First-principles data

compound & space group & case & theory & remark & result \\
\hline
non-crystalline In–Ga–Zn oxide with [In]:[Ga]:[Zn] = 1:3:6 & - & Ga atom (bonded to 4 O; 2.34 Å from the defect) at interstitial H (charge -1; as H on metal; nearest metals Zn at 1.6 Å, Zn at 1.7 Å, Ga at 2.3 Å, Zn at 2.9 Å and Zn at 3.0 Å) & r2SCAN & such values missed their lab check; a learned potential made the glass; usually not the lowest form at this charge & quadrupole coupling C_Q of ⁷¹Ga -19.3 MHz; field-gradient asymmetry η 0.35 \\
Ta & #229 & random substitution of tantalum by aluminum, 6.0 for every 100 atomic sites of the perfect crystal & PBEsol & - & density of states at the Fermi level 1.1 states/(eV atom) \\
HfO2 in the polar orthorhombic Pca2_1 phase & - & (111) thin film under +1% biaxial strain & r2SCAN+rVV10 & - & effective coordination number of Hf 6.8; mean bond length of Hf 2.138 Å; effective coordination number of O 3.4; mean bond length of O 2.137 Å \\
gas-phase reaction Si(NMe2)3(NEt2) → SiH(NMe2)3 + EtN=CHMe & - & - & transition-state theory on PBE0-D3(BJ) & not checked against measurements & log10 of the high-pressure rate constant in s⁻¹ (200 °C) -20.8; log10 of the high-pressure rate constant in s⁻¹ (300 °C) -14.9; log10 of the high-pressure rate constant in s⁻¹ (400 °C) -10.8 \\